Computed values

| crystal | symmetry | experimental value | theory | result |
|---|---|---|---|---|
| Ba2Zn(BO3)2 | R-3m, no. 166 | - | DFT-r2SCAN | calculated density 5.53 g/cc; formation energy with respect to competing phases 22 meV per atom; cohesive energy E_c 5.90 eV/atom |
| ScSbO4 | P2/c, no. 13 | - | r2SCAN+rVV10 | calculated density 5.52 g/cc; cohesive energy E_c 5.69 eV/atom |
| Ag2HgGeSe2S2 | Pc | - | DFT-r2SCAN | calculated density 5.97 g/cc; formation energy with respect to competing phases 9 meV per atom; cohesive energy E_c 2.89 eV/atom |
| Pd2AlTe | P4/nmm, no. 129 | - | DFT-r2SCAN | calculated density 7.69 g/cc; formation energy with respect to competing phases 36 meV per atom; cohesive energy E_c 4.15 eV/atom; electronic density of states at the Fermi level N(E_F) 0.53 per eV per atom |
| MnRuIrSn | P42/mmc, no. 131 | - | DFT-r2SCAN | calculated density 12.74 g/cc; cohesive energy E_c 5.25 eV/atom; electronic density of states at the Fermi level N(E_F) 0.55 per eV per atom |
| Cu3TiO4 | C2/m | - | DFT-r2SCAN | calculated density 5.30 g/cc; formation energy with respect to competing phases 34 meV per atom; cohesive energy E_c 5.06 eV/atom |
| defect chalcopyrite ZnAl2Te4 | - | density = 4.95 g/cm³ (defect chalcopyrite, structure assignment uncertain) | r2SCAN+rVV10 | calculated density 4.91 g/cc; formation energy with respect to competing phases -24 meV per atom; cohesive energy E_c 3.29 eV/atom |
| Na2CuN | P-3m1, no. 164 | - | DFT-r2SCAN | calculated density 3.29 g/cc; formation energy with respect to competing phases 21 meV per atom; cohesive energy E_c 2.74 eV/atom |